With DFT-PBEsol, we obtain for orthorhombic Sc3IrGa2AlGe2 [Amm2] a room-temperature resistivity of 37 micro-ohm cm.
With DFT-r2SCAN, we obtain for rhombohedral ZnSnCl6 [R-3] (remark: without LO-TO splitting) an ω_max(Γ) of 314 cm^-1.
With PET-OMat-S+D3(BJ) (machine-learned potential), we obtain for orthorhombic YInS3 [Cmc21] a min. optical phonon freq. at Γ (imag. as negative) of 25.90 cm^-1.
With MACE-MPA-0 (machine-learned potential), we obtain for orthorhombic TiVGaAl [Pmmm] a min. optical phonon freq. at Γ (imag. as negative) of 165.5 cm^-1.
Calculations on trigonal LiIrS2 [P-3m1] with rev-vdW-DF2 yield a bulk modulus of 79 GPa.
Calculations on tetragonal RbAuC2 [P4/mmm] with DFT-PBEsol yield a relative permittivity εr (electronic contribution, averaged over directions) of 4.071, a n_avg (long-wavelength limit, mean over directions) of 2.018 and an extraordinary minus ordinary refractive index of 0.926.
Calculations on trigonal CdHgZn4Se6 [P3m1] with PET-OMat-S+D3(BJ) (machine-learned potential) yield a C44 of 17.17 GPa, a Poisson's ratio from the Hill-averaged bulk and shear moduli of 0.339, a polycrystalline longitudinal elastic wave velocity vl of 3.763 km s⁻¹, a polycrystalline transverse sound velocity of 1.855 km s⁻¹ and a Debye temperature derived from elastic moduli of 212.9 K.
With DFT-r2SCAN, we obtain for rhombohedral Ga3AlN3As [R3m] (remark: doubtful: the gap is so narrow that the bands may be crossed or inverted) a calculated band gap Eg of 0.1 eV.